Ti2PS2 (space group R-3m, #166), Hf_Ti, 1 out of 14 | r2SCAN+D3(BJ) | energy of substitution: -0.49 eV
Sc6P2As3Sb (space group P-1), Ge substituting for As (site 1 of 2), 1 in 9 | HSE06 | density of electronic states g(E) within roughly 0.4 eV on either side of the Fermi level: 0.121 states/eV per atom
WPd5Cu4 (space group P4/mmm, #123), (101) surface, d_slab = 11.0 Å | HISS (remark: doubtful: it includes the strain energy of another functional's geometry) | surface energy γ: 1.71 J/m²
ScPd5Sb (space group P4/mmm), neutral Pd vacancy (12-fold site), 28-atom cell | r2SCAN | density of electronic states g(E) within roughly 0.4 eV on either side of the Fermi level: 0.267 states/eV per atom
WTi2SiC4 (space group P3m1, #156) | r2SCAN | calculated energy gap: 0.00 eV
HfPtSi2 (space group Pmn2_1, #31), (010) surface, d_slab = 11.4 Å | LDA (remark: doubtful: it includes the strain energy of another functional's geometry) | surface energy γ: 2.00 J/m²
LaO3 (space group Cmcm, #63), (001) surface, d_slab = 4.2 Å | PBEsol | ionization potential (IP): 4.65 eV
ZrVO4 (space group C2/m, #12) | TM (remark: doubtful: it includes the strain energy of another functional's geometry) | E_f: -2.91 eV per atom
SrPO3F (space group P21/c), neutral O vacancy (site 2 of 3), 24-atom cell, from the pure elements | r2SCAN | E_form: 4.66 eV
Sc5HfZn6 (space group Cmmm, #65), (010) surface, d_slab = 14.0 Å | WC | calculated energy gap: 0.00 eV
NiAs-type magnesium telluride, (11-20) surface, d_slab = 10.5 Å | PBEsol | ionization potential (IP): 5.34 eV
Li2MnBr4 (space group Cmmm), Zn substituting for Li, 1 in 8 | r2SCAN (remark: doubtful) | energy of substitution: 3.54 eV
SrPd2In (space group R-3m) | SevenNet-0 (machine-learned potential) (remark: without LO-TO splitting) | top zone-centre optical mode: 157 cm⁻¹
gallium phosphide, Pd_Ga, 1 out of 27 | PBEsol (remark: doubtful) | cell spin magnetic moment: 0.233 μ_B | max. atomic spin moment ms: 0.046 μ_B
Pd6Pt2ZnCd3 (space group I4mm, #107) | LDA | density of electronic states g(E) within roughly 0.4 eV on either side of the Fermi level: 0.757 states/eV per atom
Ac4Cu4O4SeS3 (space group I4mm) | PBEsol | volume per atom: 17.8 Å3/atom
DyCuSb2 (space group P4/nmm, #129) | LDA+U | density of electronic states g(E) within roughly 0.2 eV on either side of the Fermi level: 0.334 states/eV per atom | degree of spin polarisation around EF: -8.62 % | max. atomic spin moment ms: 4.956 μ_B
ClHIK (space group Pm, no. 6), Rb substitutional on K, 1 in 8 | DD-PBE0 | calculated max. energy gap near EF: 6.815 eV | calculated electronic gap between occupied and empty levels: 6.815 eV
V2W (space group P6_3/mmc, #194), (10-10) surface, d_slab = 12.7 Å | r2SCAN+SOC | calculated energy gap: 0.00 eV
cadmium oxide (space group Pm-3n, #223), (111) surface, d_slab = 7.2 Å | BLYP | electron affinity: 4.52 eV
Cr5NiS8 (space group P-1, #2), (100) surface, d_slab = 10.1 Å | r2SCAN (remark: not the ground state) | density of electronic states g(E) within roughly 0.2 eV on either side of the Fermi level: 0.292 states/eV per atom | degree of spin polarisation around EF: -13.21 % | max. atomic spin moment ms: 3.163 μ_B
SrScAgSe3 (space group Cmcm) | r2SCAN | onset energy of strong light absorption (abs. coeff. 10/μm): 2.291 eV | reflectance at 589 nm: 30.16 % | refractive index at 589 nm: 3.426 | k (589 nm): 0.184 | refractive index at 193 nm: 2.020 | k (193 nm): 1.724
RhNi4CuAl6 (space group Amm2, #38), Ni_Al^{0} (next to 6 Al, 6 Ni and 2 Rh), 24-atom supercell | BEEF-vdW | density of electronic states g(E) within roughly 0.4 eV on either side of the Fermi level: 0.457 states/eV per atom
BaZnInGa2 (space group Imm2, #44), (100) surface, d_slab = 11.3 Å | LDA (remark: doubtful: it includes the strain energy of another functional's geometry) | surface energy γ: 0.89 J/m²
In4PAs2Sb (space group P-4m2, #115), Sb_i^{0}, 32-atom cell, μi = μi(pure element) | r2SCAN+D3(BJ) (remark: doubtful) | E_form: 3.16 eV
MgLa2Zn3Al4 (space group C222, #21) | r2SCAN+SOC | density of electronic states g(E) within roughly 0.4 eV on either side of the Fermi level: 0.313 states/eV per atom
FeTi2Si2 (space group C2/m) | r2SCAN | minimum interatomic distance: 2.188 Å
nickel dioxide (space group P6_3mc, #186), isolated sheet, 2L | optPBE-vdW | energy of cleavage: 0.39 J/m²
K2HSBr (space group P21/m), (010) surface, 7.2 Å film | PBEsol | surface energy γ: 0.23 J/m²
Ba2Au2SnAs (space group P-6m2, #187), (11-20) surface, d_slab = 4.6 Å | HSE06 | calculated energy gap: 0.00 eV
beta-strontium cyanamide (space group R-3m, #166), (10-10) surface, d_slab = 6.8 Å | HISS | calculated direct band gap: 3.289 eV
Ca2Ni2GaC (space group Immm, #71) | r2SCAN | calculated energy gap: 0.00 eV